Computed values

When LiGaS₂ (space group #115) is calculated with SOGGA, the energy relative to the I4̄2d ordering is 18.64 meV atom⁻¹.